Computed values

interstitial B at the Si-terminated CoSi2(111)/Si-terminated 3C-SiC(111) coincidence interface, one solute atom per 1.10 nm², matched at 9:13 surface cells, rotated by 13.9°, SiC strained by 1.5% and 1.5% by r2SCAN meta-GGA (remark: not checked against measurements; an idealized interface, with no sites tried inside the SiC; it's nearly two separate defects in one place; on the faces it's nearly two separate defects) → free-surface segregation energy from its most stable form, which pushes one Co off its site into an interstice, in bulk CoSi2 (negative if bound) (solute on the CoSi2 fracture surface) -0.97 eV
amorphous phase of In-Ga-Zn-O with 2:1:1 cation stoichiometry, O atom (bonded to 1 In and 2 Ga; 3.00 Å from the defect) at an O vacancy (charge +2; the missing O was bonded to 1 In, 2 Ga and 1 Zn; nearest metals In at 1.9 Å, Ga at 2.2 Å, Zn at 2.2 Å, Ga at 2.3 Å and Zn at 2.9 Å) by r2SCAN meta-GGA (remark: such values missed their lab check; a learned potential made the glass) → NQCC C_Q for ¹⁷O 4.90 MHz, EFG tensor asymmetry 0.44
clean CoO(100) slab, ligand transfer O* + SF4 → O-SF3* + F*, which hands F to a top Co atom (originally bonded to 5 O), 1.42 nm² cell by rev-vdW-DF2//r²SCAN+rVV10 (remark: not checked against measurements; a higher saddle may lie on the way; includes a rearrangement of the surface) → energy barrier for the back reaction 0.44 eV
rutile TiO2 (space group P42/mnm), Cr on Ti's site, charge +1, spin 1/2, about C1 symmetry, nucleus: O with 1 Cr at 1.91 Å and 2 Ti at 1.96 to 1.99 Å, 1.91 Å from the atom with the most spin by HSE06 hybrid DFT → smallest-magnitude principal value of the ¹⁷O hyperfine tensor 6.06 MHz, oxygen-17 hyperfine interaction tensor eigenvalue with the middle absolute value -6.68 MHz, largest-magnitude principal value of the ¹⁷O hyperfine tensor 12.6 MHz, core contribution to the ¹⁷O Fermi contact term -1.27 MHz
CTa (space group Fm-3m), substitutional Bi impurity at the C site by r2SCAN meta-GGA (remark: not checked against measurements; may not be converged with the cell's size) → solution energy of Bi relative to bulk Bi and diamond 10.63 eV
InGaZnO4, recoiling O atom, layered, Ga/Zn-ordered structure, axes b < a < c, bonded to 1 Ga and 3 In, 182-atom cell at 0 K, kicked along [-1 0.49 -0.37], 60° from pointing at a bonded neighbour, on a line that passes 0.8 Å from the Zn atom 3.7 Å ahead by r²SCAN molecular dynamics (remark: may be off, as a trajectory didn't conserve energy well) → max. PKA displacement (E_PKA = 20.6 eV) 3.61 Å
missing O atom with F added, near the boundary of amorphous La2O3 on amorphous SiO2, 3.1 Å into the amorphous La2O3 from interface 1 by HISS (remark: one site in one model; a lower structure may be missing; not checked against measurements) → dissociation energy for release of a free F atom, EF = E_VBM of a-La2O3 2.87 eV, energy released on binding a free F atom, with the Fermi level at mid-gap of amorphous La2O3 5.55 eV
a shorted capacitor of polar (Pca21) Hf0.5Zr0.5O2 (001) between W(110) electrodes, 8 cation planes thick, ordered alloy, bcc W strained to fit the film, abrupt single-domain model, polarization counted from cubic fluorite, with Zr in place of all the outermost cations at its top interface, polarized toward the top interface, planes counted from the interface that the polarization points away from by r²SCAN+rVV10 (remark: not checked against measurements) → polar cation–anion off-centring along the film normal in cation layer 2 0.29 Å, polar cation–anion off-centring along the film normal in cation layer 3 0.31 Å, polar cation–anion off-centring along the film normal in cation layer 4 0.31 Å, polar cation–anion off-centring along the film normal in cation layer 5 0.31 Å, polar cation–anion off-centring along the film normal in cation layer 6 0.32 Å, polar cation–anion off-centring along the film normal in cation layer 7 0.32 Å
atomic I adsorbed on Co/Si-terminated CoSi(100) precovered with 1.3 iPr-amd per nm², 1.56 nm² cell, iPr-amd: N,N'-diisopropylacetamidinate by optB88-vdW//rev-vdW-DF2 (remark: the same calculation in rev-vdW-DF2 missed its lab check on clean surfaces) → Ead (negative = bound) -2.77 eV
Si2Zr (space group Cmcm), He_i diffusion, in the fastest direction, along [001], under 1 bar of He, as if the solution stayed dilute and no compound formed by RPBE + harmonic transition-state theory on rescaled r²SCAN geometries and vibrations (remark: not checked against measurements; reaching this path from the most stable site may cost more) → log₁₀[Φ/(atoms m⁻¹ s⁻¹)] at 100 °C -44.1, log₁₀[Φ/(atoms m⁻¹ s⁻¹)] at 400 °C -17.5, log₁₀[Φ/(atoms m⁻¹ s⁻¹)] at 800 °C -5.0
outward diffusive transport of H at the mixed Si–Ti termination of TiSi(210), axes b < c < a, the most weakly bound atom of an adsorbed layer of 10.3 H atoms/nm² (10 per cell), with the others left on the surface, from its most stable site up to 2.15 Å deep to that on the surface, no tunneling by RPBE + harmonic transition-state theory on rescaled rev-vdW-DF2 geometries and vibrations (remark: not checked against measurements; the saddle leads to a state with another adatom moved) → decimal logarithm of the rate constant k in reciprocal seconds at 200 °C 6.8, decimal logarithm of the rate constant k in reciprocal seconds at 300 °C 7.9, decimal logarithm of the rate constant k in reciprocal seconds at 400 °C 8.7
inward diffusion of H at the Ti(0001) surface, 1.9 H atoms/nm², from its most stable site on the surface to that up to 2.15 Å deep by RPBE on rescaled rev-vdW-DF2 geometries (remark: the same calculation in rev-vdW-DF2 missed its lab check; magnetic, but relaxed without spin) → overall classical barrier height (ZPE excluded) 1.02 eV
A-type La2O3, pair made of a substitutional Ge impurity at the La site and a substitutional Ge impurity at the La site, charge 0 by r2SCAN meta-GGA (remark: such values missed their lab check) → initial-state chemical shift of the oxygen 1s binding energy for one atom 0.9 Å from the centre of the defect, referenced to the perfect lattice 1.13 eV, initial-state chemical shift of the oxygen 1s binding energy for one atom 2.1 Å from the centre of the defect, referenced to the perfect lattice 0.80 eV, mean initial-state O 1s binding energy shift of 2 atoms at 2.4 Å from the defect centre, relative to the pristine crystal 0.45 eV, mean initial-state O 1s binding energy shift of 2 atoms at 2.9 Å from the defect centre, relative to the pristine crystal 0.95 eV, initial-state O 1s core-level binding-energy shift relative to the perfect crystal (single atom 3.6 Å from the defect center, lower value of the 2 inequivalent sites at that distance) -0.23 eV, O 1s BE(defective) − BE(pristine), initial state only, single atom, higher-valued of 2 kinds of site at 3.6 Å from the defect centre -0.17 eV
gas-phase dissociative ionization e⁻ + CoCp(C2Me2)(CO) → Co(C2Me2)(CO)⁺ + Cp + 2 e⁻, C2Me2: 2-butyne by PBE0-D3(BJ)//ωB97X-D3(BJ) (remark: not checked against measurements) → thermodynamic energy threshold E_thr at 0 K 8.97 eV
MoP (space group P-6m2), vacancy-mediated Au diffusion, on P's site, paired with a vacancy of P by PBEsol on r²SCAN geometries (remark: not checked against measurements) → impurity–vacancy binding energy (positive if attractive) 0.06 eV
InP, substitutional Sb impurity at the In site, in its lowest form at each charge by r2SCAN meta-GGA → (+/0) CTL above the VBM 0.89 eV, dε(+1/0)/dP, referenced to the VBM 22 meV/GPa, rate of change with pressure of EC − ET for the (+1/0) level 64 meV/GPa
Os (space group P6_3/mmc), vacancy-trapped fluorine, F next to 3 Os by r2SCAN meta-GGA (remark: rough, from a coarse k-mesh) → relaxation volume 0.3 Å3
bare monoclinic-phase HfO2 (001) substrate, O atom (in HO2; bonded to O, and to Hf of the surface) of reacted H2O2 (split into HO2 (on Hf) and H (on O)), coverage 0.95 per nm² by r²SCAN ΔSCF on r²SCAN+rVV10 geometries (remark: not checked against measurements; the surface is metastable, as it has a lower form; other products may be lower) → ΔBE_i(O 1s) vs. gas-phase H2O2, O bonded to H and O 0.14 eV
TeZn, substitutional F impurity at the Te site, charge +1, F relaxed off the site by r2SCAN meta-GGA → smallest eigenvalue of the on-site force-constant matrix of F 1.3 eV/Å², on-site force constant of F along the intermediate principal axis 2.8 eV/Å², maximum principal value of the onsite force-constant tensor Φii of the fluorine atom 7.6 eV/Å²
the reaction NH3* → NH2* + H* on Ru(0001) precovered with 9.8 CO per nm², 1.02 nm² cell by harmonic transition-state theory on rev-vdW-DF2 (remark: this method missed its lab check on clean surfaces' barriers) → log10 of the forward rate constant in s⁻¹ at 200 °C -2.7, log10 of the forward rate constant in s⁻¹ at 300 °C 0.1, log10 of the forward rate constant in s⁻¹ at 400 °C 2.1, log₁₀(k_−1/s⁻¹), reverse step, per site with θ = 1 for each reacting adsorbate, T = 300 °C 3.2
Ruddlesden-Popper Sr5Ti4O13 supercell (2 f.u.) in which Zr replaces 1 of the Ti atoms, stress-free, space group C2 by HSE06 on r²SCAN+rVV10 geometries (remark: not checked against measurements) → calculated energy gap 3.37 eV
monoclinic ZrO2 (space group P21/c), Mg on Zr's site next to a vacancy of O, charge -1, spin 1/2, on the O site with 3 Zr at a mean 2.09 Å, about C1 symmetry, nucleus: O with 4 Zr at 2.12 to 2.27 Å, 4.95 Å from the atom with the most spin by HSE06 hybrid DFT → ¹⁷O A_iso -6.48 MHz, anisotropic ¹⁷O hyperfine coupling constant b (A∥ = a + 2b) -1.12 MHz, net spin within the atom's Voronoi cell 0.009 electrons, local s-channel spin population (PAW-sphere projection) 0.001 electrons, integrated p spin density inside the atomic PAW sphere 0.004 electrons
acetone adsorbed on Si(111), with one H on each top Si atom, coverage 0.87 per nm², intact by HSE06-D3//r²SCAN+rVV10 (remark: not checked against measurements; at best metastable, as a reacted form is lower in r2SCAN+rVV10) → energy of adsorption, negative when adsorption is favorable -0.29 eV
VSi2 (space group P6222), interstitial He, most stable site, He next to 1 V and 2 Si by r2SCAN meta-GGA (remark: rough, from a coarse k-mesh) → relaxation volume 8.5 Å3
(01-12) surface of InF3, top In atom (originally bonded to 6 F) carrying 2 SCH3 (the surface has 2 F fewer), 1.17 nm² cell by r²SCAN+rVV10 → q_Bader(In) 1.92 e, combined Bader charge of the ligands -0.66 e, outward displacement Δz of the indium atom 0.12 Å, d_min(In–surface) 2.08 Å, number of remaining In–surface bonds 4
CdTe (space group F-43m), (100) cleavage, cut between atomic planes 1.64 Å apart, with Te outermost on one side and Cd on the other by r2SCAN meta-GGA → unrelaxed separation energy at an opening displacement of 0.15 Å 0.028 J/m^2, unrelaxed separation energy at an opening displacement of 0.3 Å 0.105 J/m^2, unrelaxed separation energy at an opening displacement of 0.45 Å 0.223 J/m^2, unrelaxed separation energy at an opening displacement of 0.6 Å 0.370 J/m^2, unrelaxed separation energy at an opening displacement of 0.8 Å 0.598 J/m^2, unrelaxed separation energy at an opening displacement of 1 Å 0.844 J/m^2
TiBr/Al3Ti(110) (Al termination, Al(CH3) precoverage 5.7 nm⁻²), 1.4 nm² cell by optB88-vdW//rev-vdW-DF2 (remark: the same calculation in rev-vdW-DF2 missed its lab check on clean surfaces; the layer rearranges into a lower form than its reference; the search may have missed a lower arrangement of the layer) → formation energy referenced to solid Ti and gas-phase HBr and H2 -2.39 eV
β-Si3N4(0001) with 6.0 × 10¹⁴ Si-H and 6.0 × 10¹⁴ NH cm⁻², etch step (*N)2(*NH)SiH + HF(g) + NH3(g) → (*N)(*NH)SiHF + *NH + NH3(g) (HF breaking the Si-N back bond (to *N), with NH3 as the proton's relay), 1.50 nm² cell by transition-state theory on RPBE//r²SCAN+rVV10 (remark: r2SCAN+rVV10 missed its lab check on barriers) → log10 of the forward rate constant (s⁻¹) at 25 °C, starting from the adsorbed reactant -9.6, log10 of the forward rate constant (s⁻¹) at 250 °C, starting from the adsorbed reactant -0.9, log10 of the forward rate constant (s⁻¹) at 600 °C, starting from the adsorbed reactant 3.8
NiAl(110) with 1.1 Br per nm² on its terrace, etch step *Ni + *Br → NiBr(g) (the Ni is an adatom, and takes Br from the terrace), 0.92 nm² cell by r²SCAN+rVV10 (remark: not checked against measurements; another form of the site takes a further ligand with no barrier) → kinetic barrier 0.08 eV, reverse activation barrier relative to the adsorbed products 0.42 eV
a free-standing (001) film of 6 cation layers cut from θ (C2/m) Al2O3, indexed on a 11.8 × 2.9 × 5.6 Å cell, 2×1 cell, with 1 × (O replaced by 2 Cl) on each face per 34 Å² cell by one-shot HSE06 on r²SCAN+rVV10 orbitals and geometries (remark: not checked against measurements) → reaction energy relative to the bare film per O replaced by 2 Cl, consuming HCl and releasing H2O (negative if favorable) -1.861 eV, ionisation energy minus that of the adsorbate-free film (taken from the bulk valence band edge, mean of both sides) -1.55 eV
In-Zn-O in the amorphous phase (In:Zn at. ratio 5:1), O atom (bonded to 2 In and 1 Zn; 2.65 Å from the defect) at an O vacancy holding two H (charge +2; as one H on metal and a hydroxyl; the missing O was bonded to 3 In; nearest metals In at 2.0 Å, In at 2.3 Å, In at 2.7 Å, Zn at 2.8 Å and In at 3.5 Å) by r2SCAN meta-GGA (remark: such values missed their lab check; a learned potential made the glass) → NQCC C_Q for ¹⁷O 5.52 MHz, EFG tensor asymmetry 0.57
the aqueous cleavage of the Si-As bond of SiF3-AsH2 (a cluster model of arsenic-doped silicon) by OH⁻, 3 further explicit waters, etchant at 1 mol/L, associative path by ωB97M-V/SMD//B3LYP-D4 (remark: this method missed its lab check) → electronic energy of the pre-reaction complex with respect to the separated reactants -19.4 kJ/mol, electronic energy ΔE of the first intermediate (an adduct) with the separated reactants as zero -143.4 kJ/mol, electronic energy of the second transition state (Si–As bond breaking) with respect to the isolated reactants -89.6 kJ/mol, ΔEel(separated reactants → IM2, bond broken and new group on the central atom) -98.2 kJ/mol, third-step (H transfer) transition-state electronic energy relative to the reactants at infinite separation -86.8 kJ/mol, electronic energy of the third intermediate relative to the separated reactants, with the bond broken and a new group on the center -82.8 kJ/mol